Calculated properties

hydroxylated monoclinic HfO₂(1̄11) slab carrying 2.3 terminal OH groups, 2.3 bridging OH groups and 2.3 H₂O molecules per square nanometer of surface, O atom (bonded to H and C; accepting an H bond from O, donating 2 H bonds to O) of intact adsorbed acetylacetone (enol), coverage 0.76 per nm²
functional: HSE06 ΔSCF on r2SCAN+rVV10 geometries
remark: its lab check passed, but had no case like this; at best metastable, as a reacted form is lower
core-level O 1s binding energy (from the vacuum level of the adsorbate-free surface, calibrated to one measured line): 539.20 eV
core-level O 1s binding-energy shift (relative to the substrate's own line): 4.47 eV

(0001) face of wurtzite-structure ZnO after hydroxylation, carrying 5.6 OH bridges per nm², surface O atom (bonded to H and Zn, and to Sn of the adsorbate; accepting an H bond from O, donating an H bond to O; 0.7 Å above the adsorbate-free surface's top heavy atom) beside the adsorbed product of the step O-Sn(iPr)(NMe2)2* + H2O → O-Sn(iPr)(NMe2)(OH)* + HNMe2 (earlier: Sn(iPr)(NMe2)3 binds at O-H and loses NMe2 as HNMe2), coverage 0.92 per nm²
functional: HSE06 ΔSCF on r2SCAN+rVV10 geometries
remark: its lab check passed, but had no case like this; the slab has an unscreened polarization field; the slab's own field lowers the top's lines by roughly 0.2 eV against the substrate's; the product may have lower forms
core-level O 1s binding energy (from the vacuum level of the adsorbate-free surface, calibrated to one measured line): 534.08 eV
core-level O 1s binding-energy shift (relative to the substrate's own line): 0.97 eV